We ran a mean-field microkinetic model on optB88-vdW//rev-vdW-DF2 (worse than guessing on published processes) on the thermal ALD cycle Ir(CH2CHCH2)3 / purge / N2O / purge for Ir on Ir(111) (doses: 10 Pa for 2 s then 100 Pa for 10 s, with 5 s purges) (remark: this model missed its lab check; the precursor already loosens a ligand as it lands; the model has no sink for the precursor's carbon, so any that stays limits growth; self-limited growth, with solid C favoured) and found that its net Ir growth per cycle at 200 °C is 1.7 atoms/nm².